Task: estimate the scalar-relativistic r2SCAN result for the isolated neutral P–Ar diatomic system (lowest-energy spin-unrestricted solution found).
Answer: ⟨S²⟩ value at R = 0.45 Å 0.75, ⟨S²⟩ value at R = 0.5 Å 0.75, ⟨S²⟩ value at R = 0.6 Å 0.75, ⟨S²⟩ value at R = 0.7 Å 0.75, ⟨S²⟩ value at R = 0.8 Å 3.76 and ⟨S²⟩ value at R = 0.9 Å 3.77